Computed values

Q: What does r²SCAN give for Ba3SnO5 (barium tin oxide) (I4/mcm, #140)?
A: The volume is 18.5 Å³/atom.

Q: What does PBE+D3(BJ) give for the I(Se) defect (site 1 of 3) in In3GaSe3S (P3m1, #156) (1 in every 12 substituted) (remark: doubtful)?
A: The net spin moment of the cell is 0.112 μB and the largest spin moment on one atom is 0.006 μB.

Q: What does r²SCAN give for Ti2CN (Pmmn)?
A: The lattice constant a is 3.023 Å, the lattice constant b is 4.270 Å and the lattice constant c is 6.069 Å.

Task: estimate the DFT-LDA result for the Bi(Ti) defect (site 2 of 2) in HfZrTi2N4 (hafnium zirconium titanium nitride) (I-4m2, #119) (1 in every 8 substituted).
Answer: density of states within about 0.4 eV of the Fermi level 0.399 states/eV per atom

Task: estimate the GGA-PBEsol result for HfWO4 (hafnium tungsten oxide) (P2_1/c, #14).
Answer: density of states within about 0.4 eV of the Fermi level 0.534 states/eV per atom

Q: What does GGA-PBE give for the (10-10) surface of ScInN2 (R-3m) (3.8 Å film)?
A: The electron affinity is 3.95 eV.

Task: estimate the r²SCAN result for B3P2N (Cmc21).
Answer: hole mass (harmonic mean over directions) 0.536 m_e

Task: estimate the HSE06@PBE result for a (001)-cut slab of LiBr (lithium bromide) (thickness: approx. 14 Å).
Answer: calculated smallest direct gap 6.099 eV

Task: estimate the optB86b-vdW result for Sc3Ga2B4Al3N12 (P3) (remark: doubtful: it includes the strain energy of another functional's geometry).
Answer: energy of mixing from ScGa2AlN4 and ScB2AlN4 in the P3m1 structure -18.26 meV/atom

Task: estimate the GGA-PBEsol result for LaScTa2O8 (lanthanum scandium tantalum oxide) (C2, #5).
Answer: electron effective mass 1.34 m_e

Q: What does GGA-PBE give for SnGe4Si (C2, #5)?
A: The calculated gap between filled and empty levels is 0.149 eV and the calculated widest gap near the Fermi level is 0.342 eV.

Q: What does PET-OMAD-S (machine-learned potential) give for the (110) surface of zinc-blende BP (F-43m) (9.6 Å film)?
A: The surface energy is 2.24 J/m2.

Task: estimate the vdW-DF-cx result for the Li(i)^{0} defect in CuIn2O4 (copper indium oxide) (I4_1/amd, #141) (vs. pure elements, 28 atoms/cell) (remark: doubtful: it includes the strain energy of another functional's geometry).
Answer: formation energy -2.49 eV

Task: estimate the GGA-PBEsol result for Pb substituting for Ga (9-fold site) in Ti5Ga4 (P63/mcm) (1 in 16).
Answer: substitution energy 0.77 eV

Q: What does MS2 give for SnGe2N4 (P2_1/m, #11) (remark: doubtful: it includes the strain energy of another functional's geometry)?
A: The energy of mixing from Sn3N4 and Ge3N4 in the P63/m structure is 31.26 meV/atom.

Task: estimate the r²SCAN result for Ga substituting for Cd (site 1 of 5) in Cd5Zn3S4Se4 (Cm) (20% Ga) (remark: doubtful).
Answer: calculated widest gap near the Fermi level 0.601 eV

Task: estimate the GGA-PBE result for CdZnSSe (11-20) (P3m1, #156) (6.1 Å thick film).
Answer: ionization potential 5.95 eV

Task: estimate the optB86b-vdW result for a two-dimensional structure of WSSe (R3m, #160) (2-layer-thick film) (remark: doubtful).
Answer: electron affinity 3.48 eV

Task: estimate the r²SCAN result for the (100) surface of Ti3Cr2N5 (C2/m) (17.0 Å film).
Answer: magnetic moment 0.35 μB/atom

Q: What does PBE+rVV10L give for In2Ga6Te3Se5 (P3m1, #156) (remark: doubtful: it includes the strain energy of another functional's geometry)?
A: The formation energy is -0.43 eV/atom.

Q: What does GGA-PBE give for the Ti(Nb) defect in Nb2C (niobium carbide) (P-3m1, #164) (1 in every 18 substituted)?
A: The density of states within about 0.4 eV of the Fermi level is 0.529 states/eV per atom.

Task: estimate the r2SCAN+rVV10 result for the V(Sc)^{0} defect in SrSc2ZrO6 (strontium scandium zirconium oxide) (Pmc2_1, #26) (40-atom simulation cell).
Answer: net spin moment of the cell 3 μB and largest spin moment on one atom 0.675 μB

Task: estimate the HSE result for GeScSbTe4 (R3m).
Answer: calculated band gap 0.48 eV

Q: What does GGA-PBEsol give for RuPd2NiSi8 (ruthenium palladium nickel silicide) (Cm, #8)?
A: The calculated band gap is 0.00 eV.

Task: estimate the GGA-PBEsol result for the Pd(Y)^{0} defect in Y3Pd4 intermetallic (R-3, #148) (yttrium-rich, 28 atoms/cell).
Answer: formation energy 3.14 eV

When SiO2 (phase not stated) is measured, the mean surface energy is 0.287 J/m² (surface free energy in vacuo).
Q: What does GGA-PBE give for the (001) surface of stishovite (SiO2) (P42/mnm) (4.0 Å film)?
A: The surface energy is 2.82 J/m2.

Q: What does GGA-PBEsol give for In2BAs3 (100) (Imm2, #44) (3.9 Å thick film)?
A: The surface energy is 0.41 J/m2.

Task: estimate the r²SCAN result for the (110) surface of zinc-blende GaN (F-43m) (9.7 Å film) (remark: doubtful: it includes the strain energy of another functional's geometry).
Answer: surface energy 1.97 J/m2

Q: What does GGA-PBEsol give for the Ti(Cr)^{0} defect in TiCrC2 (titanium chromium carbide) (R-3m, #166) (vs. pure elements, 28 atoms/cell)?
A: The formation energy is -1.67 eV.

Task: estimate the GGA-PBE result for Pb3HgSeTe3 (Amm2, #38).
Answer: hole mass (harmonic mean over directions) 0.138 m_e

Task: estimate the GGA-PBEsol result for the V(N)^{0} defect (next to 6 Sc) in ordered Sc0.75In0.25N (P4/mmm, #123) (32-atom simulation cell).
Answer: mean outward shift of the defect site's first shell of neighbours 0.077 Å and largest shift of a host atom 0.104 Å

Task: estimate the DFT-LDA result for the Pt(i)^{0} defect in Pt (R-3m, #166) (27-atom supercell at +2.4% equibiaxial strain parallel to (111), pure elements as reservoirs) (remark: doubtful).
Answer: formation energy 6.63 eV